First-principles data

isotropic Eliashberg theory in r2SCAN predicts that orthorhombic SmAgAs2 (samarium silver arsenide) (space group Pnma) has a superconducting temperature by isotropic Eliashberg theory in r2SCAN, with any correction for spin-orbit coupling of 0.0 K. isotropic Eliashberg theory in r2SCAN gives orthorhombic Sc4S3 (scandium sulfide) (space group Cmmm) a superconducting temperature by isotropic Eliashberg theory in r2SCAN, with any correction for spin-orbit coupling of 0.1 K. isotropic Eliashberg theory in r2SCAN gives tetragonal Pd2Zn intermetallic (space group I4/mmm) a superconducting temperature by isotropic Eliashberg theory in r2SCAN, with any correction for spin-orbit coupling of 0.0 K. isotropic Eliashberg theory in r2SCAN predicts that hexagonal titanium diboride has a superconducting temperature by isotropic Eliashberg theory in r2SCAN, with any correction for spin-orbit coupling of 0.0 K.